surface step CH<sub>3</sub>OH* + F* → CH<sub>3</sub>O* + HF* on an Ir(211) slab carrying 12.8 preadsorbed F atoms per nm², simulation cell of 1.09 nm² in the surface plane | RPBE//rev-vdW-DF2 (remark: not checked against measurements; the layer rearranges into a higher form than its reference, and a lower one may exist; an adsorbed state may be short-lived) | reaction energy (each species adsorbed separately) 1.58 eV
surface step SiH<sub>4</sub>* + F* → SiH<sub>3</sub>* + HF* on an Mo(321) slab carrying 10.8 preadsorbed F atoms per nm², simulation cell of 1.11 nm² in the surface plane | rev-vdW-DF2 (remark: not checked against measurements; the layer rearranges into a higher form than its reference, and a lower one may exist; an adsorbed state may be short-lived; it may split as it lands) | reaction energy (each species adsorbed separately) 0.46 eV
reaction Zr(C<sub>2</sub>H<sub>4</sub>)F<sub>3</sub>* → ZrF<sub>3</sub>* + C<sub>2</sub>H<sub>4</sub>* on Al-terminated D0₂₃-ZrAl<sub>3</sub>(110) | r2SCAN+rVV10//rev-vdW-DF2 (remark: this method puts whole depositions too far uphill) | reaction energy (each species adsorbed separately) 0.70 eV
α-AlF<sub>3</sub>(01-12) with a single AlF<sub>3</sub> ad-unit, ligand transfer F* + SiI(CH3)3 → I* + SiF(CH3)3, which hands I to the added Al atom (originally bonded to 5 F), lateral cell area of 1.92 nm² | ωB97M-V//r2SCAN+rVV10 (remark: not checked against measurements; the product has a lower form) | reaction energy (from the separated reactants to the separated products) 0.81 eV | desorption energy of the gaseous product 1.55 eV
reaction Ru(CH2CHCHCH2)(PhEt)* → Ru(PhEt)* + CH2CHCHCH2* on Ru(0001), PhEt: ethylbenzene | RPBE//rev-vdW-DF2 (remark: this method puts whole depositions too far uphill; a bond is so stretched that an adsorbate may be little more than its pieces) | reaction energy (each species adsorbed separately) -0.97 eV
β-phase Si<sub>3</sub>N<sub>4</sub> (0001) surface functionalized with NH<sub>2</sub> at 6.0 groups/nm² and NH at 6.0 groups/nm², etch step (*N)2(*NH)Ge(NH2) + HCl(g) → (*N)2(*NH)GeCl + NH3(g) (HCl replacing NH2; Ge in place of the reacting Si atom), periodic slab with a lateral area of 1.50 nm² | r2SCAN+rVV10 (remark: not checked against measurements) | reaction energy (from the separated reactants to the separated products) -0.67 eV | reaction energy (from the separated reactants to the adsorbed products, before desorption) -0.95 eV | desorption energy of the gaseous product 0.28 eV
Si(110), with one H on each top Si atom, etch step (*Si)(*SiH)SiBr2 + Br(g) → (*SiH)SiBr3 + *Si• (Br• breaking the Si-Si back bond; once the site has reacted with 1 HBr), 1.25 nm² cell | rev-vdW-DF2//r2SCAN+rVV10 (remark: not checked against measurements; without the halogen atom's spin-orbit coupling) | reaction energy (from the separated reactants to the product) -2.64 eV
elementary step CHCHCCCHCHCCH* + * → CHCCHCHCC* + C<sub>2</sub>H<sub>2</sub>* on Rh(100) | RPBE//rev-vdW-DF2 (remark: not checked against measurements) | reaction energy (each species adsorbed separately) -0.35 eV
H-terminated Si<sub>0.5</sub>Ge<sub>0.5</sub>(100)-(2×1) surface with one H per dimer atom, etch step F2(g) → 2 F (together on its neighbour Si), with the surface's Ge-Si and Si-H parted, and Ge-H formed (the first reaction of F2 near the Ge-Si dimer bond of (*Si)2(*SiH)GeH), Ge site with initial d(Ge–H) = 1.54 Å and d(Ge–Si) = 2.40, 2.41, 2.44 Å, 1.22 nm² supercell | ωB97M-V//r2SCAN+rVV10 (remark: not checked against measurements; one random arrangement of the alloy; other bonds change too) | reaction energy (from the separated reactants to the product) -7.58 eV
amorphous La2O3, reaction La-O + HCl → La-Cl + H-O of one molecule with one La-O bond, at one 2.78 Å bond picked for a low transition state and for a low product, with the attacked La bonded to 7 O, and the leaving O to 4 La at angles of 83°, 103° and 163° to the bond | r2SCAN on r2SCAN+rVV10 geometries (remark: the same calculation in r2SCAN+rVV10 missed its lab check on reaction energies; a learned potential made the glass; other bonds change too; the search is unsure in glasses with a metal; the molecule falls apart with no barrier; counted from a lower form of the glass) | reaction energy (from the free gas and the empty glass, negative if favourable) -2.52 eV
reaction Hdmap* → dmap* + H* on Al-terminated Ni2Al3(10-11), Hdmap: 1-dimethylamino-2-propanol, dmap: 1-dimethylamino-2-propoxide | optB88-vdW//rev-vdW-DF2 (remark: not checked against measurements) | reaction energy (each species adsorbed separately) -1.85 eV
SiF<sub>2</sub>N(CH<sub>3</sub>)<sub>2</sub>* dissociation to SiFN(CH<sub>3</sub>)<sub>2</sub>* + F* over Si-terminated HfSi(210) (lattice constants b < c < a) | r2SCAN+rVV10//rev-vdW-DF2 (remark: not checked against measurements) | reaction energy (each species adsorbed separately) -0.15 eV
reaction Al(Me-amd)I2* → Al(Me-amd)I* + I* on Al-terminated NiAl(100), Me-amd: N,N'-dimethylacetamidinate | rev-vdW-DF2 (remark: this method puts whole depositions too far uphill; a bond is so stretched that an adsorbate may be little more than its pieces) | reaction energy (each species adsorbed separately) -0.28 eV
step with initial state cyclo[C(CH3)(NCH3)N(CH3)SiH]* and final state SiHC(CH3)(NCH3)2* on Ni (111) | rev-vdW-DF2 (remark: not checked against measurements) | reaction energy (each species adsorbed separately) 0.71 eV
β-PbF<sub>2</sub> (111) surface, ligand transfer F* + AlCl(CH3)2 → Cl* + AlF(CH3)2, which hands Cl to a top Pb atom (originally bonded to 7 F), lateral cell area of 1.35 nm² | r2SCAN+rVV10 (remark: not checked against measurements; may include a rearrangement of the surface) | reaction energy (from the most strongly bound state found to the separated products) 1.82 eV
reaction H2* → 2 H* on Si-terminated tetragonal WSi2(112) precovered with 14.5 Si per nm², simulation cell of 1.24 nm² in the surface plane | optB88-vdW//rev-vdW-DF2 (remark: not checked against measurements; the surface itself rearranges; the layer rearranges into a lower form than its reference; an adsorbed state may be short-lived; the search may have missed a lower arrangement of the layer) | reaction energy (each species adsorbed separately) -1.46 eV